r2SCAN run on molybdenum(IV) telluride (Pnnm) (remark: doubtful) finished: resistivity at 300 K = 54 μΩ cm [lab value: MoTe2 (β): resistivity = 1000 μΩ cm (298 K, electrical conductivity)]
r2SCAN run on Zr2AuB2 (Cmmm) finished: resistivity at 300 K = 24 μΩ cm
r2SCAN run on C3 Nb1 Ta2 (P4/nmm) finished: resistivity at 300 K = 24 μΩ cm
r2SCAN run on Ba1 Cu4 Sr1 (P6/mmm) finished: resistivity at 300 K = 15 μΩ cm
r2SCAN run on Ga3 Si1 Sr1 (I4mm) finished: resistivity at 300 K = 17 μΩ cm
r2SCAN run on Ag3 Ca1 Si1 (I4mm) finished: resistivity at 300 K = 21 μΩ cm
PBEsol run on Ga2AlN2As (P3m1) finished: resistivity at 300 K = 62 μΩ cm
r2SCAN run on Mo1 P4 Ta1 W2 (P3m1) finished: resistivity at 300 K = 19 μΩ cm
PBEsol run on La1 Lu2 Zn1 (P4mm) finished: resistivity at 300 K = 58 μΩ cm
PBEsol run on TiHfGa6 (P4/mmm), on the lattice of ScHfGa6 finished: resistivity at 300 K = 21 μΩ cm
PBEsol run on Ge1 Pd3 (I4/mcm) (remark: doubtful) finished: resistivity at 300 K = 27 μΩ cm
r2SCAN run on Ga2 Mg1 Ti1 (P4/mmm) finished: resistivity at 300 K = 11 μΩ cm
r2SCAN run on titanium mononitride (Cmcm), on the lattice of MoN finished: resistivity at 300 K = 32 μΩ cm [lab value: unstrained TiN (rock-salt, Fm-3m): resistivity = 25 μΩ cm]
r2SCAN run on ThCr2Si2-type BaRh2As2 (I4/mmm) finished: resistivity at 300 K = 39 μΩ cm
PBEsol run on Al1 Mg1 Pd1 Zr1 (F-43m), on the lattice of MgZrPdZn finished: resistivity at 300 K = 51 μΩ cm
PBEsol run on Al3 Cu2 Hf1 Ni1 Y2 (Amm2) finished: resistivity at 300 K = 59 μΩ cm
r2SCAN run on Mo2Ir (I4/mmm) finished: resistivity at 300 K = 11 μΩ cm
PBEsol run on Ti2WSi6 (C222) finished: resistivity at 300 K = 15 μΩ cm
PBEsol run on Al3 Mo2 Ru1 (P63/mmc) finished: resistivity at 300 K = 41 μΩ cm
PBEsol run on N4 Sc3 Ta1 (Cmmm) finished: resistivity at 300 K = 16 μΩ cm
r2SCAN run on Ge1 Si7 Ta4 (P4mm) finished: resistivity at 300 K = 10 μΩ cm
r2SCAN run on V4ZnC2S (P-6m2) finished: resistivity at 300 K = 51 μΩ cm
PBEsol run on TaWCN (Pmn21) finished: resistivity at 300 K = 30 μΩ cm
r2SCAN run on Nb2CSb MAX phase (P63/mmc) finished: resistivity at 300 K = 38 μΩ cm